First-principles data

crystal	symmetry	system	method	remark	result
C	Fd-3m	O on C's site at the Lomer edge dislocation, Burgers vector 1/2⟨110⟩, line along ⟨110⟩, glide plane (001), core structure: 5/7 ring, one defect per 10.1 Å of line	DFT-r2SCAN	this method missed its lab check in Si; the crystal between the cell's cores is strongly sheared	binding energy to the dislocation in charge state 0 (positive = attractive) 4.18 eV; binding energy to the dislocation in charge state +1 (positive = attractive) 3.11 eV; binding energy to the dislocation in charge state -1 (positive = attractive) 5.03 eV
SiC	F-43m	Al on Si's site at the Si core of the Lomer edge dislocation, Burgers vector 1/2⟨110⟩, line along ⟨110⟩, glide plane (001), core structure: 5/7 ring, one defect per 12.3 Å of line	HSE06 on r2SCAN geometries	the same calculation in r2SCAN missed its lab check in Si; the crystal between the cell's cores is strongly sheared	binding energy to the dislocation in charge state -1 (positive = attractive) 0.73 eV
Ta	Im-3m	interstitial S at the 1/2⟨111⟩ screw dislocation, Burgers vector b = 1/2⟨111⟩, ξ = ⟨111⟩, linear defect density of 1 per 8.5 Å	DFT-PBEsol	the same calculation in r2SCAN missed its lab check	defect–dislocation interaction energy, with attraction counted as positive 0.83 eV
GaAs	F-43m	Zn on Ga's site at the Ga core of the Lomer edge dislocation, Burgers vector 1/2⟨110⟩, line along ⟨110⟩, glide plane (001), core structure: 5/7 ring, one defect per 16.0 Å of line	DFT-r2SCAN	this method missed its lab check in Si; may be much too strong, as the cell's other dislocations add to the shear; includes the potential of a charged line, which depends on the cell; the crystal between the cell's cores is strongly sheared	defect–dislocation binding energy at E$_{F}$ = E$_{V}$ + 0.24 eV, positive for attraction 0.07 eV; defect–dislocation binding energy at E$_{F}$ = E$_{V}$ + 0.37 eV, positive for attraction 0.07 eV
AlSb	F-43m	Sb vacancy at the Al core of the 30° Shockley partial, Burgers vector 1/6⟨112⟩, line along ⟨110⟩, glide plane (111), core structure: glide set, with its core atoms paired along the line, one defect per 17.5 Å of line	DFT-r2SCAN	this method missed its lab check in Si	binding energy to the dislocation in charge state 0 (positive = attractive) 1.04 eV
Si	Fd-3m	interstitial Si at the 90° Shockley partial, Burgers vector 1/6⟨112⟩, line along ⟨110⟩, glide plane (111), core structure: glide set, with the single-period reconstruction, one defect per 15.4 Å of line	HSE06 on r2SCAN geometries	the same calculation in r2SCAN missed its lab check; may include the metastable core's own relaxation	defect–dislocation binding energy at E$_{F}$ = E$_{V}$ + 0.1 eV, positive for attraction 1.04 eV; defect–dislocation binding energy at E$_{F}$ = E$_{V}$ + 0.98 eV, positive for attraction 2.42 eV
AlAs	F-43m	In on Al's site at the Al core of the 30° Shockley partial, Burgers vector 1/6⟨112⟩, line along ⟨110⟩, glide plane (111), core structure: glide set, with its core atoms paired along the line, one defect per 16.1 Å of line	HSE06 on r2SCAN geometries	the same calculation in r2SCAN missed its lab check in Si	binding energy to the dislocation in charge state 0 (positive = attractive) 0.18 eV
BAs	F-43m	P on B's site at the B core of the 30° Shockley partial, Burgers vector 1/6⟨112⟩, line along ⟨110⟩, glide plane (111), core structure: glide set, with its core atoms paired along the line, one defect per 13.5 Å of line	HSE06 on r2SCAN geometries	the same calculation in r2SCAN missed its lab check in Si	binding energy to the dislocation in charge state 0 (positive = attractive) 1.81 eV
ZnTe	F-43m	S on Te's site at the perfect screw dislocation, b = 1/2⟨110⟩, u = ⟨110⟩, minimum-energy core found, linear defect density of one per 17.3 Å	HSE06 on r2SCAN geometries	the same calculation in r2SCAN missed its lab check in Si	binding energy to the dislocation in charge state 0 (positive = attractive) 0.25 eV
Mo	Im-3m	Ar on Mo's site at the 1/2⟨111⟩ 71° mixed dislocation, Burgers vector 1/2⟨111⟩, line along ⟨111⟩, glide plane (110), one defect per 8.1 Å of line	r2SCAN on PBEsol geometries	this method missed its lab check in other metals	defect–dislocation interaction energy, with attraction counted as positive 2.27 eV
CdTe	F-43m	Sn on Cd's site at the Te core of the 30° Shockley partial, 1/6⟨112⟩ Burgers vector, ⟨110⟩ line direction, (111) glide plane, lowest-energy core among those tried, defects 18.5 Å apart along the line	DFT-r2SCAN	this method missed its lab check in Si; includes the potential of a charged line, which depends on the cell	binding energy of the defect to the dislocation, positive for attraction, Fermi level 57% of the way from VBM to CBM, charge state +2 at the core vs +1 in the bulk 0.75 eV; binding energy to the dislocation in charge state +2 (positive = attractive) 1.04 eV; binding energy to the dislocation in charge state +1 (positive = attractive) 0.66 eV
InP	F-43m	interstitial Be at the P core of the 90° Shockley partial, Burgers vector 1/6⟨112⟩, line along ⟨110⟩, glide plane (111), core structure: glide set, with the double-period reconstruction, one defect per 16.7 Å of line	DFT-r2SCAN	this method missed its lab check in Si	defect–dislocation binding energy at E$_{F}$ = E$_{V}$ + 0.49 eV, positive for attraction 1.23 eV; defect–dislocation binding energy at E$_{F}$ = E$_{V}$ + 1.03 eV, positive for attraction 3.36 eV
Ge	Fd-3m	Te on Ge's site at the 90° Shockley partial, Burgers vector 1/6⟨112⟩, line along ⟨110⟩, glide plane (111), core structure: glide set, with the double-period reconstruction, one defect per 16.1 Å of line	HSE06 on r2SCAN geometries	the same calculation in r2SCAN missed its lab check in Si; an electronic state is unsure	defect–dislocation binding energy at midgap E$_{F}$, q = +1 at the core and q = +2 in the bulk, positive for attraction 0.74 eV; binding energy to the dislocation in charge state +1 (positive = attractive) 0.95 eV
ZnS	F-43m	P on S's site at the S core of the 30° Shockley partial, Burgers vector 1/6⟨112⟩, line along ⟨110⟩, glide plane (111), core structure: glide set, unreconstructed, one defect per 15.2 Å of line	HSE06 on r2SCAN geometries	the same calculation in r2SCAN missed its lab check in Si; includes the potential of a charged line, which depends on the cell	defect–dislocation binding energy at E$_{F}$ = E$_{V}$ + 1.42 eV, positive for attraction 1.71 eV; defect–dislocation binding energy at E$_{F}$ = E$_{V}$ + 3.14 eV, positive for attraction -0.31 eV